DFT results

r²SCAN run on cubic diamond (C), carbon self-interstitial, charge +1, D2 but nearly D2d symmetry, atom: the defect's C, with 3 C as neighbours finished: largest eigenvalue of the on-site force-constant matrix (all other atoms held fixed) = 94.2 eV/Å², middle eigenvalue of the on-site force-constant matrix with all other atoms held fixed = 61.2 eV/Å², minimum principal value of the onsite force-constant tensor Φii (all other atoms clamped) = 17.0 eV/Å²